A surface Ir atom (bonded to O and 9 Ir, and to Ge of the adsorbate; 1.2 Å below the adsorbate-free surface's top heavy atom; one of 3 alike) beside reacted GeCl4 (split into ClGe (on Ir) and 3 × Cl (on Ir)) on (2×2)-O_fcc/Ir(111) at θ_O = 0.25 (coverage 0.98 per nm²) was studied in PBEsol ΔSCF on r2SCAN+rVV10 geometries (remark: its lab check passed, but had no case like this; other products may be lower), where its Ir 4f7/2 binding energy (referenced to the Fermi level, calibrated to one measured line) equals 60.69 eV and its Ir 4f7/2 CLS relative to the substrate component equals -0.12 eV.